Calculated properties

LaSc2In3N6 (P3m1) | PET-OMat-S (machine-learned potential) | ΔH$_f$ -0.69 eV atom⁻¹
Ti$_2$GeC (R$\bar{3}$m) | DFT (PBEsol) | ΔH$_f$ -0.84 eV atom⁻¹
RuY$_2$P (Amm2) | PET-OMAD-S (machine-learned potential) | ΔH$_f$ -0.93 eV atom⁻¹
MoWTaNb (Cmm2) | PET-OMat-S (machine-learned potential) | ΔH$_f$ -0.06 eV atom⁻¹
LaCaAsS (R3m) | r2SCAN meta-GGA | ΔH$_f$ -2.07 eV atom⁻¹
LaZnSi (I-4m2) | DFT (PBEsol) | ΔH$_f$ -0.65 eV atom⁻¹
Ni5ZnAl2 (Cmmm) | DFT-LDA (remark: doubtful: it includes the strain energy of another functional's geometry) | ΔH$_f$ -0.50 eV atom⁻¹
Pd$_2$Co$_5$Mn (I4/mmm) | r2SCAN meta-GGA | ΔH$_f$ -0.04 eV atom⁻¹
Rb$_2$SF$_4$Br$_2$ (I4/mmm) | MS2 (remark: doubtful: it includes the strain energy of another functional's geometry) | ΔH$_f$ -1.68 eV atom⁻¹
In$_4$TeS$_3$ (Pm) | r2SCAN meta-GGA | ΔH$_f$ -0.60 eV atom⁻¹
NiMoZrSi$_3$ (Amm2) | WC (remark: doubtful: it includes the strain energy of another functional's geometry) | ΔH$_f$ -0.50 eV atom⁻¹
BaNiIn (P-6m2) | HSE06 hybrid DFT (remark: doubtful: it includes the strain energy of another functional's geometry) | ΔH$_f$ -0.13 eV atom⁻¹